First-principles data

crystal & symmetry & system & method & remark & result \\
\hline
o-Hf$_{0.5}$Zr$_{0.5}$O$_2$(100) on a-SiO$_2$ & - & Hf atom (bonded to 6 O at 2.10 to 2.18 Å; 2.2 Å from the defect's centre; 4.1 Å into the orthorhombic Hf0.5Zr0.5O2 from the interface) at an O vacancy (charge +1; spin moment 1 μB; 3.0 Å into the orthorhombic Hf0.5Zr0.5O2 from the interface) in a stack & HSE06 ΔSCF & atoms' shifts narrowly missed their lab check; one small model of the interface; the alloy is an ordered stand-in; the mean of any spin-split line; the frozen core made Hf's shifts 21% too large in test molecules & core-level Hf 4f binding-energy shift (relative to the mean line inside the orthorhombic Hf0.5Zr0.5O2 without the defect) -0.39 eV \\
amorphous SiO$_2$ with a monoclinic HfO$_2$(001) overlayer & - & Hf atom (bonded to 2 H at 2.02 Å and 6 O at 2.10 to 2.40 Å; bonded to the added H; 1.4 Å into the monoclinic HfO2 from the interface) at an O vacancy with added 2 H (charge 0; 1.2 Å into the monoclinic HfO2 from the interface) in a stack & PBEsol ΔSCF on HSE06 geometries & atoms' shifts narrowly missed their lab check; one small model of the interface; the frozen core made Hf's shifts 21% too large in test molecules & Hf 4f XPS chemical shift from the mean line inside the monoclinic HfO$_2$ layer of the defect-free stack 0.51 eV; initial-state component of the Hf 4f CLS vs. the mean line in the interior of pristine m-HfO$_2$ 0.66 eV; final-state contribution to the Hf 4f core-level shift relative to the average line inside defect-free monoclinic HfO$_2$ -0.15 eV \\
HfZrO$_4$ & Pc, no. 7 & Zr vacancy, polar orthorhombic phase, Hf and Zr in alternate (001) planes, charge -4, atom: Hf with 7 O at 1.98 to 2.29 Å, 3.4 Å from the defect & r2SCAN ΔSCF & such values missed their lab check, which had only other elements; the frozen core may make Hf's shifts 10 to 20% too large & Hf 4f XPS chemical shift relative to the defect-free host -0.86 eV; Hf 4f initial-state CLS vs. defect-free bulk -0.84 eV; core-hole screening component of the hafnium 4f XPS chemical shift vs. the defect-free crystal -0.02 eV \\
monoclinic HfO$_2$ & - & pair made of an O vacancy and La on the Hf site, charge +1, on the O site with 3 Hf at 2.04 to 2.14 Å, atom: Hf with 6 O at 2.02 to 2.15 Å, 2.3 Å from the defect & HSE06 ΔSCF on r2SCAN geometries & such values missed their lab check, which had only other elements; the frozen core may make Hf's shifts 10 to 20% too large & Hf 4f XPS chemical shift relative to the defect-free host 0.49 eV \\
amorphous HfO2 on amorphous Al2O3 & - & Hf atom (bonded to 5 O at 1.95 to 2.26 Å; 2.1 Å from the defect's centre; 0.4 Å into the amorphous HfO2 from the interface) at an O vacancy (charge 0; 0.3 Å into the amorphous Al2O3 from the interface) in a stack & PBEsol ΔSCF on HSE06 geometries & atoms' shifts narrowly missed their lab check; one small model of the interface; the frozen core made Hf's shifts 21% too large in test molecules & Hf 4f binding energy shift relative to the average inside the defect-free amorphous HfO$_2$ -0.40 eV; Hf 4f core-level shift in the initial-state approximation, relative to the average for atoms inside the amorphous HfO$_2$ in the absence of the defect -0.25 eV; final-state shift ΔE$_{FS}$(Hf 4f) vs. the mean line inside a-HfO$_2$ without the defect -0.15 eV \\
TiN(001)/monoclinic HfO$_2$(010)/TiN(001) capacitor with excess oxygen (7.5 atoms/nm²) & - & Hf atom (bonded to 8 O at 2.08 to 2.38 Å; 3.2 Å into the monoclinic HfO2(010) from the electrode's outer plane) in a stack & PBEsol ΔSCF on r2SCAN geometries & atoms' shifts narrowly missed their lab check; one small model of the interface; the shift's zero is unsure by a few tenths of an eV; the frozen core made Hf's shifts 21% too large in test molecules & Hf 4f core-level shift with respect to the mean binding energy 3–5.5 Å from the metal in m-HfO$_2$(010) 0.25 eV; ΔE$_{init}$(Hf 4f) relative to the mean binding energy 3–5.5 Å from the metal in monoclinic HfO$_2$(010) 0.39 eV; Hf 4f final-state shift in BE vs. the average 3–5.5 Å from the metal in m-HfO$_2$(010) -0.14 eV \\
amorphous HfO2 on amorphous In2O3 & - & Hf atom (bonded to 5 O at 1.95 to 2.18 Å; 3.2 Å into the amorphous HfO2 from the interface) in a stack & PBEsol ΔSCF on HSE06 geometries & atoms' shifts narrowly missed their lab check; one small model of the interface; the frozen core made Hf's shifts 21% too large in test molecules & Hf 4f XPS peak shift towards higher binding energy from the average position inside the amorphous HfO$_2$ 0.24 eV; initial-state component of the hafnium 4f chemical shift from the mean peak position inside the amorphous HfO$_2$ 0.22 eV; ΔBE(Hf 4f) from final-state screening (vs. a-HfO$_2$ interior average) 0.02 eV \\